[PBEsol on HSE06 geometries] monoclinic ZrO2 [P21/c], S on O's site, charge -1, spin 1/2, on the O site with 3 Zr at a mean 2.09 Å, about C1 symmetry, nucleus: O with 4 Zr at 2.15 to 2.28 Å, 2.15 Å from the atom with the most spin: isotropic ¹⁷O hyperfine constant A_iso = 2.16 MHz, anisotropic part b of the ¹⁷O hyperfine interaction (A∥ = a_iso + 2b) = -4.96 MHz, e²qQ/h for ¹⁷O = -0.35 MHz, atomic spin population (Voronoi partitioning) = 0.059 electrons
[PBEsol on HSE06 geometries] monoclinic Ga2O3, nearest-neighbor Fe_Ga–Sn_Ga pair, charge +1, spin 5/2, on the Ga site with 6 O at a mean 2.00 Å and the Ga site with 6 O at a mean 2.00 Å, about C1 symmetry, nucleus: O with 2 Ga at 1.89 to 2.13 Å, 1 Sn at 2.09 Å and 1 Fe at 2.10 Å, 2.1 Å from the atom with the most spin: isotropic ¹⁷O hyperfine constant A_iso = -9.44 MHz, anisotropic part b of the ¹⁷O hyperfine interaction (A∥ = a_iso + 2b) = -2.73 MHz, e²qQ/h for ¹⁷O = -2.54 MHz, atomic spin population (Voronoi partitioning) = 0.085 electrons
[PBEsol on HSE06 geometries] sapphire (Al2O3), nearest-neighbor La_Al–O_i pair, charge +2, spin 1, about C1 symmetry, nucleus: O with 1 O at 1.32 Å, 2 Al at 1.88 to 2.11 Å and 1 La at 2.60 Å, 5.15 Å from the atom with the most spin: isotropic ¹⁷O hyperfine constant A_iso = -5.71 MHz, anisotropic part b of the ¹⁷O hyperfine interaction (A∥ = a_iso + 2b) = -22.2 MHz, e²qQ/h for ¹⁷O = -14.2 MHz, atomic spin population (Voronoi partitioning) = 0.252 electrons
[HSE06] ordered Hf0.5Zr0.5O2 [Pc], nearest-neighbor Ga_Hf–Ti_Hf pair, polar orthorhombic phase, Hf and Zr in alternate (001) planes, charge 0, spin 1/2, about C1 symmetry, nucleus: O with 2 Hf at 2.06 to 2.13 Å and 1 Zr at 2.17 Å, 4.77 Å from the atom with the most spin (remark: a lower, rearranged state exists): isotropic ¹⁷O hyperfine constant A_iso = -5.54 MHz, anisotropic part b of the ¹⁷O hyperfine interaction (A∥ = a_iso + 2b) = -5.00 MHz, e²qQ/h for ¹⁷O = 1.16 MHz, η = 0.56, atomic spin population (Voronoi partitioning) = 0.028 electrons, s contribution to the site's PAW-sphere spin magnetisation = 0.001 electrons